When an unsupported 8-cation-layer Hf0.5Zr0.5O2 (100) slab cleaved from the tetragonal P42/nmc phase (indices in the a, b, c = 3.6, 3.6, 5.2 Å setting, Hf/Zr alternating plane by plane, after adsorption of 3 HCl per side per 37 Å² cell) is calculated with r2SCAN+rVV10 (remark: not checked against measurements), the mean cation Bader charge QB in cation layer 1 from the surface, averaged over the upper and lower faces is 2.59 e, the mean cation Bader charge QB in cation layer 2 from the surface, averaged over the upper and lower faces is 2.66 e, the mean cation Bader charge QB in cation layer 3 from the surface, averaged over the upper and lower faces is 2.68 e and the mean cation Bader charge QB in cation layer 4 from the surface, averaged over the upper and lower faces is 2.68 e.